First-principles data

| Crystal | System | Functional | Remark | Transition level above valence band of InP (+3/+1) [eV] | Transition level above valence band of InP (+2/+1) [eV] |
|---|---|---|---|---|---|
| near-interface P vacancy, Al2O3 on In-terminated (001) InP | 7.9 Å into the InP from interface 2, the lower cation-terminated (001) face of InP against Al2O3, at a site bonded to 4 In | TASK | one site in one model; one charge is only metastable; the same calculation in HSE06 missed its lab check | -0.07 | -0.28 |